- Hf2WIn (P4/mmm): HSE06 DOS near EF (about ±0.2 eV) 0.363 states/eV per atom, average band velocity magnitude at EF 5.833 10⁵ m/s, polycrystalline shear modulus in the Voigt-Reuss-Hill approximation 67.45 GPa, modulus of elasticity (Hill average) 174.1 GPa, stiffness matrix element C11 231.4 GPa, stiffness matrix element C12 106.1 GPa